BaRh3O6 (space group C2/m); r2SCAN+rVV10; cell volume per atom 14.6 A^3/atom
VFeH (space group Pmma); r²SCAN; net spin moment 0.00 μB/atom